DFT results

| formula | symmetry | functional | remark | result |
|---|---|---|---|---|
| SiO2 | P21, #4 | r2SCAN | - | min. O–1NN distance 1.603 Å; d_max from O to its first coordination shell 1.615 Å |
| GeSb2S2Te2 | Pmm2, #25 | optB86b-vdW | - | theoretical band gap 0.00 eV |
| BaSrSc2F10 | C2, #5 | PBEsol | doubtful | hole conductivity effective mass (directional harmonic mean) 8.274 mₑ |
| Hf5ZrAlAs2 | Amm2 | r2SCAN | - | density of electronic states g(E) within roughly 0.2 eV on either side of the Fermi level 0.254 states/eV per atom |